With r2SCAN+rVV10 with HSE06 band edges, we obtain for the Re (0001)/1L MoSe2 junction (remark: this method failed a lab check: a barrier's change between two contacts, against spectra) an electron barrier of 0.675 eV and a hole barrier of 1.13 eV.
With r2SCAN+rVV10 with HSE06 band edges, we obtain for an Al (001) coating on LaOBr (001) an electron barrier of 1.65 eV.